Simulation summary

According to PET-OMat-S (machine-learned potential), ordered Mg0.75Hg0.25Te in No. 215 (uniaxial strain ∥ [001]: +3%, transverse dimensions constant) has a lowest zone-center optical phonon frequency (negative if imaginary) of 31.94 cm-1. According to PET-MAD-S 1.6 (machine-learned potential), CdZn2S2Se in No. 21 (ε_biax = +0.5% in the (001) plane) has a cell volume per atom of 20.3 Å^3/atom.